| Crystal | Symmetry | Case | Method | Remark | Result | observed |
|---|---|---|---|---|---|---|
| potassium tin tribromide (KSnBr3) | Cmcm, no. 63 | - | hybrid DFT (HSE06) | - | computed band gap 2.73 eV | - |
| Nb2NClF6 | Pma2, no. 28 | - | r2SCAN+D4 | - | formation energy -2.76 eV per atom | - |
| KYSiS4 | P21 | - | at 0 K, r2SCAN | - | largest clamped Pockels coefficient r 2.30 pm/V; clamped n³r over the permittivity along the field in the best direction 2.00 pm/V; largest clamped n³r 21.5 pm/V | - |
| Sr2GaSn | Pmc21, no. 26 | - | DFT (r2SCAN) | - | volume 33.0 Å³ per atom | - |
| ScAlO3 | R3c | - | DFT (r2SCAN) | - | density 4.08 g/cm³; energy above competing phases 54 meV/atom; cohesive energy 6.76 eV/atom | ScAlO3 (perovskite, Pnma): density = 4.28 g/cm³ |
| NaBiTi2O6 | Pc | - | DFT (r2SCAN) | - | static dielectric constant 71.4 | Bi0.5Na0.5TiO3 (alloy, perovskite, rhombohedral, R3c): static permittivity = 705 (ceramic, 298 K, at 100 kHz, 95% dense, LCR meter) |
| VRuAs | P-62m, no. 189 | - | DFT (r2SCAN) | - | volume 14.6 Å³ per atom | - |
| Pt5AgP | P4/mmm | - | r2SCAN+rVV10 | - | volume 15.4 Å³ per atom | - |
| Tm4RhHg2Zn | I4/mmm, no. 139 | - | DFT (r2SCAN) | 4f levels left out | computed band gap 0.00 eV | - |
| MgPd2Al | Fm-3m | wavelength: 850, thickness: 10 | DFT (r2SCAN) | - | least plasma energy over polarisations 8.26 eV; ratio of the second-greatest to the greatest of the three principal plasma energies 1; reflectance at 850 nm 95 %; plasmonic quality −ε1/ε2 at 850 nm 7.79; lightness L* 83; redness a* 4 | - |
| Rb7CaLu6F27 | Immm, no. 71 | - | r2SCAN, of the electrons alone, at long wavelengths | - | refractive index 1.405; birefringence 0.003 | - |
| ScMgPt2 | P4/mmm, no. 123 | - | r2SCAN, for the best-conducting or the mean polarisation | above a zero of ε1 at 1.32 eV that is too damped to count | energy of the lowest plasmon for the best-conducting or the mean polarisation 12.41 eV | - |
| Ca3Pt2AuAs3 | P-6m2, no. 187 | - | r2SCAN+rVV10 | - | magnetic moment 0.00 μB per atom | - |
| LiSn | Pm-3m, no. 221 | - | DFT (r2SCAN) | - | density 5.20 g/cm³; energy above competing phases 27 meV/atom; cohesive energy 2.72 eV/atom; states at Fermi level 0.30 per eV per atom | - |
| Ca2Ga2I | P63/mmc | - | r2SCAN, from the Fermi surface | - | mean plasma frequency 2.09 eV | - |
| gallium antimonate (GaSbO4) | P21212, no. 18 | gap: HSE06, wavelength: 532, thickness: 500 | an independent-particle absorption spectrum (r2SCAN, shifted to HSE06's gap) | - | computed height of the onset of absorption above the band gap 0.13 eV; spread of the onset of absorption between polarisations 0.58 eV; absorption coefficient at 532 nm 0.00 per μm; limiting solar efficiency of a film 500 nm thick 1.4 %; refractive index at 532 nm 2.01; birefringence at 532 nm 0.034 | - |
| Ba3WO5Cl2 | Imm2, no. 44 | - | r2SCAN+rVV10 | - | largest coupling of a longitudinal thickness vibration 28.9 %; largest longitudinal piezoelectric strain coefficient 28.9 pC/N; largest longitudinal piezoelectric stress coefficient 2.05 C/m²; largest transverse coefficient e31,f of a clamped film 0.73 C/m²; largest longitudinal piezoelectric voltage coefficient 156.3 mV m/N; largest harvesting figure e31,f²/ε 4.8 GPa | - |
| Ba2PdRhN2 | Pmmm, no. 47 | - | DFT (r2SCAN) | - | phonon-limited resistivity at 300 K along the best direction in r2SCAN 4.49 μΩ cm; ratio of the highest to the lowest resistivity by direction in r2SCAN 29.61; phonon-limited resistivity at 77 K by Ziman's formula in r2SCAN 1.01 μΩ cm; rise of the phonon-limited resistivity with temperature at 300 K in r2SCAN 0.433 % per K; Drude lifetime of the electrons at 300 K in r2SCAN 35.1 fs; plasma energy in r2SCAN 4.31 eV | - |
| Nb2In7C | R-3m, no. 166 | - | DFT-PBEsol | - | formation energy -0.16 eV per atom | - |
| KCa4As3 | P4/mmm, no. 123 | - | hybrid DFT (HSE06) | - | computed least direct gap 1.09 eV | - |
| CsAgO2 | Cmcm, no. 63 | - | DFT (r2SCAN) | - | holes' distance to the next band at their edge 0.09 eV; electrons' least distance to the next band, among the states near their edge 0.00 eV; holes' least distance to the next band, among the states near their edge 0.00 eV; distance from the electrons' edge to the other spin's 0.00 eV; distance from the holes' edge to the other spin's 0.00 eV | - |
| CoNiCuGa3 | P2/m, no. 10 | - | DFT (r2SCAN) | - | formation energy -0.23 eV per atom | - |
| BeGeN2 | Pm | - | a calculation of effective masses (r2SCAN on HSE06's structure, without spin-orbit coupling) | - | mean hole mass 1.07 mₑ; density-of-states mass of the electrons 0.31 mₑ; electron mass in the lightest direction 0.25 mₑ; electron mass in the heaviest direction 0.38 mₑ; electrons' distance to the next band at their edge 0.79 eV; density-of-states mass of the holes 1.29 mₑ | - |
| Zr2CN | P4/mmm, no. 123 | - | DFT (r2SCAN) | - | density 6.89 g/cm³; cohesive energy 7.47 eV/atom; states at Fermi level 0.24 per eV per atom | - |